Calculated properties

formula & space group & system & functional & remark & result \\
\hline
Ga4SnSb2Te & I-42m & Se at the Te position, sublattice concentration 1/4 & optB88-vdW & doubtful: it includes the strain energy of another functional's geometry & substitution energy -0.26 eV \\
europium silver phosphide EuAgP & P63/mmc & neutral N interstitial, relative to the pure elements, supercell of 24 atoms & r2SCAN meta-GGA & - & ΔE_f 0.23 eV \\
Ni2Ga2Al intermetallic & P-3m1 & - & MACE-MPA-0 (machine-learned potential) & - & V/N 14.0 Å^3/atom \\
ordered Hf0.25Zr0.5Ti0.25N & C2/m & neutral N-site vacancy (next to 1 Hf, 2 Ti and 3 Zr), relative to the pure elements, supercell of 32 atoms & PET-OMAD-S (machine-learned potential) & - & ΔE_f 3.05 eV \\
zirconium ruthenium platinum silicide Zr2RuPt3Si4 & P-4m2 & neutral Ru on the Pt site (4-fold site), relative to the pure elements, supercell of 30 atoms & GGA-PBEsol & - & ΔE_f 1.07 eV \\
T′-lanthanum cuprate & - & Pd at the Cu position, sublattice concentration 1/5 & optB88-vdW & doubtful: it includes the strain energy of another functional's geometry & substitution energy 0.35 eV \\
Ba6Au3AsP2 & Immm & - & AM05 & doubtful & hole effective mass (harmonic mean over directions) 0.373 m_e \\
Nb2Pd intermetallic & Fmmm & Mo at the Nb position, sublattice concentration 1/18 & r2SCAN+SOC & doubtful: it includes the strain energy of another functional's geometry & substitution energy 0.18 eV \\
ordered InTe0.75S0.25 & - & two-dimensional structure & HSE06 hybrid DFT & doubtful & electron affinity 4.17 eV \\
Tl3TiOF5 & P1 & neutral Tl vacancy (site 3 of 3), 30-atom cell & DD-RSH-CAM & doubtful & computed largest energy gap near the Fermi level 3.172 eV \\
tetragonal rutile vanadium dioxide & - & (110) facet, film thickness 6.4 Å & HSE06 hybrid DFT & - & maximum atom-resolved spin moment 0.876 μB \\
zirconium titanium vanadium silicide ZrTi2VSi8 & Amm2 & neutral Si-site vacancy (next to 8 Si, 2 Ti, 1 V and 1 Zr), cell size N_atoms = 36 & HISS & - & density of states N(E) averaged over approximately E_F ± 0.4 eV 0.223 states/eV per atom \\
YScIr intermetallic & Pnma & (001) facet, film thickness 8.6 Å & GGA-PBEsol & - & WF 3.05 eV \\
SrAu2Al2 intermetallic & - & (100)-oriented film, roughly 9 angstroms thick, using the ordered phase's crystallographic axes, outermost aluminum atoms replaced by indium & HSE06 hybrid DFT & - & computed energy band gap 0.00 eV \\
Ca2In3 & Fdd2 & (100) surface, 5.4 Å film & r2SCAN+rVV10+SOC & - & density of states N(E) averaged over approximately E_F ± 0.2 eV 0.565 states/eV per atom \\
Ga3AlN2As2 & Cm & (010) surface, 5.3 Å film & HSE06 hybrid DFT & - & electron affinity 4.03 eV \\